At the PBE level, the (111) surface of L12 Ni3Fe [Pm-3m] (4.1 Å film) shows a mean nearest-neighbour distance of 2.421 angstrom, a film thickness t from the outermost nuclear positions of 1.985 angstrom and a closest atom–atom distance of 2.421 angstrom. According to r2SCAN, the (001) facet of rock-salt ytterbium monosulfide (14.1 Å film) (remark: doubtful) has a mean nearest-neighbour distance of 2.747 angstrom and a closest atom–atom distance of 2.699 angstrom. According to PBEsol, the (100) facet of Ni₂InSb [Pmn2₁] (5.7 Å film) has a mean nearest-neighbour distance of 2.528 angstrom, a film thickness t from the outermost nuclear positions of 4.243 angstrom and a closest atom–atom distance of 2.477 angstrom. At the PBE level, the (100) facet of WMoN₂ [Imm2] (8.6 Å film) shows a mean nearest-neighbour distance of 2.123 angstrom, a film thickness t from the outermost nuclear positions of 7.051 angstrom and a closest atom–atom distance of 2.079 angstrom. According to PBE, the (112̄0) facet of Ge₃Si₂C₃ [P3m1] (6.6 Å film) has a mean nearest-neighbour distance of 1.920 angstrom, a film thickness t from the outermost nuclear positions of 7.051 angstrom and a closest atom–atom distance of 1.366 angstrom. At the LDA level, the (010) facet of TiGeSi [C2/c] (8.3 Å film) shows a mean nearest-neighbour distance of 2.520 angstrom, a film thickness t from the outermost nuclear positions of 7.283 angstrom and a closest atom–atom distance of 2.502 angstrom. According to PBEsol, the (010) facet of CdHg₂Te₃ [Imm2] (13.8 Å film) has a mean nearest-neighbour distance of 2.780 angstrom, a film thickness t from the outermost nuclear positions of 11.95 angstrom and a closest atom–atom distance of 2.767 angstrom. At the PBEsol level, the (110) facet of HfZrC₂ [P4/mmm] (7.0 Å film) shows a mean nearest-neighbour distance of 2.262 angstrom, a film thickness t from the outermost nuclear positions of 4.601 angstrom and a closest atom–atom distance of 2.215 angstrom. At the r2SCAN level, the (110) facet of chalcopyrite silver indium selenide [I4̄2d] (6.6 Å film) shows a mean nearest-neighbour distance of 2.557 angstrom, a film thickness t from the outermost nuclear positions of 5.041 angstrom and a closest atom–atom distance of 2.506 angstrom. At the PBEsol level, a 2D sheet of silicon arsenide shows a mean nearest-neighbour distance of 2.358 angstrom, a thickness excluding van der Waals radii of 4.848 angstrom and an average distance between As and its 3 nearest neighbours of 2.390 angstrom. According to PBEsol, the (100) facet of WGeSi [Ibam] (8.0 Å film) has a mean nearest-neighbour distance of 2.576 angstrom, a film thickness t from the outermost nuclear positions of 6.874 angstrom and a closest atom–atom distance of 2.524 angstrom. According to PBE+D3(BJ), a sheet of TlGaTeS [R3m] (4 layers) has a mean nearest-neighbour distance of 2.604 angstrom, a thickness excluding van der Waals radii of 29.89 angstrom and a mean interlayer distance of 8.210 angstrom. According to PBE, the (110) facet of HfZrN₂ [P4/mmm] (4.6 Å film) has a mean nearest-neighbour distance of 2.219 angstrom, a film thickness t from the outermost nuclear positions of 2.380 angstrom and a closest atom–atom distance of 2.182 angstrom. According to PBE, the (010) facet of ZrTiNbN₃ [Imm2] (6.6 Å film) has a mean nearest-neighbour distance of 2.126 angstrom, a film thickness t from the outermost nuclear positions of 4.631 angstrom and a closest atom–atom distance of 2.019 angstrom. According to PBEsol, the (0001) facet of low quartz (silica) (9.1 Å film) has a mean nearest-neighbour distance of 1.593 angstrom, a film thickness t from the outermost nuclear positions of 8.159 angstrom and a closest atom–atom distance of 1.521 angstrom. According to r2SCAN, the (100) facet of Cd₂ZnSSe₂ [I4̄m2] (6.3 Å film) has a mean nearest-neighbour distance of 2.472 angstrom, a film thickness t from the outermost nuclear positions of 4.566 angstrom and a closest atom–atom distance of 2.412 angstrom. At the r2SCAN level, the (112̄0) facet of wurtzite gallium arsenide [P6₃mc] (10.2 Å film) shows a mean nearest-neighbour distance of 2.431 angstrom, a film thickness t from the outermost nuclear positions of 8.387 angstrom and a closest atom–atom distance of 2.399 angstrom. At the PBE level, the (112̄0) facet of InGa₂AsSb₂ [P3m1] (8.8 Å film) shows a mean nearest-neighbour distance of 2.616 angstrom, a film thickness t from the outermost nuclear positions of 7.740 angstrom and a closest atom–atom distance of 2.461 angstrom. At the PBE level, the (110) facet of TiCo₂Hg [Fm3̄m] (8.6 Å film) shows a mean nearest-neighbour distance of 2.444 angstrom, a film thickness t from the outermost nuclear positions of 7.646 angstrom and a closest atom–atom distance of 2.379 angstrom. According to PBE, the (110) facet of ScGa [Pm3̄m] (4.7 Å film) has a mean nearest-neighbour distance of 2.920 angstrom, a film thickness t from the outermost nuclear positions of 2.712 angstrom and a closest atom–atom distance of 2.920 angstrom. According to PBE, the (112̄0) facet of HfMoC [P3m1] (7.8 Å film) has a mean nearest-neighbour distance of 2.103 angstrom, a film thickness t from the outermost nuclear positions of 6.311 angstrom and a closest atom–atom distance of 1.991 angstrom. According to PBE, the (001) facet of HfTiSi₄ [P2/c] (6.1 Å film) has a mean nearest-neighbour distance of 2.510 angstrom, a film thickness t from the outermost nuclear positions of 4.976 angstrom and a closest atom–atom distance of 2.445 angstrom. According to PBEsol, the (100) surface of YScInN3 [C2/m] (9.8 Å film) has a mean nearest-neighbour distance of 2.149 angstrom, a film thickness t from the outermost nuclear positions of 8.161 angstrom and a closest atom–atom distance of 2.072 angstrom. According to r2SCAN, the (010) surface of RuPdGe2 [Pmn21] (17.4 Å film) has a mean nearest-neighbour distance of 2.482 angstrom, a film thickness t from the outermost nuclear positions of 16.43 angstrom and a closest atom–atom distance of 2.456 angstrom. At the PBE level, the (101) facet of Sr-122 [I4/mmm] (11.3 Å film) (remark: doubtful) shows a mean nearest-neighbour distance of 2.485 angstrom, a film thickness t from the outermost nuclear positions of 10.26 angstrom and a closest atom–atom distance of 2.263 angstrom. According to PBEsol, the (101) facet of theta-Al₂Cu [I4/mcm] (9.4 Å film) has a mean nearest-neighbour distance of 2.493 angstrom, a film thickness t from the outermost nuclear positions of 8.121 angstrom and a closest atom–atom distance of 2.425 angstrom. According to LDA, the (112̄0) facet of Ga₃Al₂P₃As₂ [R3m] (3.9 Å film) has a mean nearest-neighbour distance of 2.304 angstrom, a film thickness t from the outermost nuclear positions of 2.612 angstrom and a closest atom–atom distance of 2.263 angstrom. According to PBE, the (010) facet of Mg₅Cd [C2/m] (14.3 Å film) has a mean nearest-neighbour distance of 3.092 angstrom, a film thickness t from the outermost nuclear positions of 12.62 angstrom and a closest atom–atom distance of 3.070 angstrom. According to PBEsol, the (110) facet of NbWC₂ [P4/mmm] (6.6 Å film) has a mean nearest-neighbour distance of 2.122 angstrom, a film thickness t from the outermost nuclear positions of 4.565 angstrom and a closest atom–atom distance of 2.022 angstrom. At the PBEsol level, the (110) facet of rutile tungsten dioxide (10.5 Å film) shows a mean nearest-neighbour distance of 1.941 angstrom, a film thickness t from the outermost nuclear positions of 9.941 angstrom and a closest atom–atom distance of 1.859 angstrom. According to LDA, the (11-20) surface of wurtzite ZnTe [P63mc] (4.2 Å film) has a mean nearest-neighbour distance of 2.527 angstrom, a film thickness t from the outermost nuclear positions of 2.546 angstrom and a closest atom–atom distance of 2.527 angstrom. At the PBEsol level, the (112̄0) facet of InGaAl₂Sb₄ [R3m] (6.6 Å film) shows a mean nearest-neighbour distance of 2.680 angstrom, a film thickness t from the outermost nuclear positions of 5.229 angstrom and a closest atom–atom distance of 2.634 angstrom.